Calculated properties

r²SCAN shifted to the HSE06 gap + SOC gives GaAtCl (space group C2/m) a n(0) of 2.24, a high-frequency relative permittivity of 5.00, a n(589 nm) of 2.57, a long-wavelength Δn of 0.480, a birefringence at a wavelength of 589 nm of 0.870 and a direct absorption onset at α = 1 μm⁻¹ of 2.13 eV. r²SCAN+rVV10 shifted to the HSE06 gap predicts that NH4EuS2O8 (space group P21/c, monoclinic) has a n(0) of 1.71, a high-frequency relative permittivity of 2.91, a n(589 nm) of 1.77, a long-wavelength Δn of 0.118, a birefringence at a wavelength of 589 nm of 0.173 and an Abbe value of 7.9. Experimentally, NH4EuS2O8 (phase not stated) has a refractive index of 1.602 (at 589 nm, least principal value). r²SCAN shifted to the HSE06 gap predicts that RuCa6O8 (space group Fm-3m, cubic) has a n(0) of 1.90, a high-frequency relative permittivity of 3.61, a n(589 nm) of 1.95, a direct absorption onset at α = 1 μm⁻¹ of 3.48 eV, a calculated E_onset − E_g of 1.41 eV and a direct absorption onset at α = 10 μm⁻¹ of 3.53 eV. r²SCAN shifted to the HSE06 gap gives Ag3TeF7 (space group Cmc21, orthorhombic) a n(0) of 1.68, a high-frequency relative permittivity of 2.83, a n(589 nm) of 1.71, a long-wavelength Δn of 0.050, a birefringence at a wavelength of 589 nm of 0.055 and an Abbe value of 32. r²SCAN+rVV10 shifted to the HSE06 gap gives IrTe6Br3 (space group R-3c) a n(0) of 3.35, a high-frequency relative permittivity of 11.2, a n(589 nm) of 4.46, a long-wavelength Δn of 0.315, a birefringence at a wavelength of 589 nm of 0.305 and a direct absorption onset at α = 1 μm⁻¹ of 1.81 eV. r²SCAN+rVV10 shifted to the HSE06 gap gives C8H3Cl2FN2 (space group P21/c) a n(0) of 1.90, a high-frequency relative permittivity of 3.62, a n(589 nm) of 1.98, a long-wavelength Δn of 0.477, a birefringence at a wavelength of 589 nm of 0.555 and an Abbe value of 15. r²SCAN+rVV10 shifted to the HSE06 gap gives C9H15CoNO7P2 (space group Cc) a n(0) of 1.61, a high-frequency relative permittivity of 2.59, a n(589 nm) of 1.62, a long-wavelength Δn of 0.105, a birefringence at a wavelength of 589 nm of 0.111 and an Abbe value of 66. r²SCAN+rVV10 shifted to the HSE06 gap gives U2Tl3KS6 (space group C2/m, monoclinic) a n(0) of 2.46, a high-frequency relative permittivity of 6.05, a n(589 nm) of 2.66, a long-wavelength Δn of 0.117, a birefringence at a wavelength of 589 nm of 0.137 and a direct absorption onset at α = 1 μm⁻¹ of 1.97 eV. r²SCAN+rVV10 shifted to the HSE06 gap predicts that PuYRb2Te4 (space group P2/m, monoclinic) has a n(0) of 2.37, a high-frequency relative permittivity of 5.64, a n(589 nm) of 2.59, a long-wavelength Δn of 0.176, a birefringence at a wavelength of 589 nm of 0.299 and a direct absorption onset at α = 1 μm⁻¹ of 2.50 eV. r²SCAN shifted to the HSE06 gap gives Zn2CsHP2O8 (space group Cmce, orthorhombic) a n(0) of 1.58, a high-frequency relative permittivity of 2.49, a n(589 nm) of 1.59, a long-wavelength Δn of 0.007, a birefringence at a wavelength of 589 nm of 0.008 and an Abbe value of 73. r²SCAN+rVV10 shifted to the HSE06 gap predicts that B3N3H12 (space group Pbcm) has a n(0) of 1.55, a high-frequency relative permittivity of 2.42, a n(589 nm) of 1.57, a long-wavelength Δn of 0.034, a birefringence at a wavelength of 589 nm of 0.036 and an Abbe value of 63. r²SCAN shifted to the HSE06 gap gives CuP2O6 (space group C2/c) a n(0) of 1.65, a high-frequency relative permittivity of 2.71, a n(589 nm) of 1.66, a long-wavelength Δn of 0.063, a birefringence at a wavelength of 589 nm of 0.068 and an Abbe value of 49. r²SCAN+rVV10 shifted to the HSE06 gap predicts that CsYbI3 (space group Pnma) has a n(0) of 1.83, a high-frequency relative permittivity of 3.36, a n(589 nm) of 1.88, a long-wavelength Δn of 0.007, a birefringence at a wavelength of 589 nm of 0.009 and an Abbe value of 23. r²SCAN+rVV10 shifted to the HSE06 gap predicts that C6H10O5 (space group C2, monoclinic) has a n(0) of 1.59, a high-frequency relative permittivity of 2.52, a n(589 nm) of 1.60, a long-wavelength Δn of 0.075, a birefringence at a wavelength of 589 nm of 0.080 and an Abbe value of 71. r²SCAN shifted to the HSE06 gap predicts that TaMg2N3 (space group Cmc21, orthorhombic) has a n(0) of 2.21, a high-frequency relative permittivity of 4.87, a n(589 nm) of 2.28, a long-wavelength Δn of 0.077, a birefringence at a wavelength of 589 nm of 0.083 and an Abbe value of 26. r²SCAN shifted to the HSE06 gap predicts that Na2Mg3(SO4)3(OH)2·4H2O (space group Cmc21, orthorhombic) has a n(0) of 1.51, a high-frequency relative permittivity of 2.28, a n(589 nm) of 1.52, a long-wavelength Δn of 0.011, a birefringence at a wavelength of 589 nm of 0.011 and an Abbe value of 87.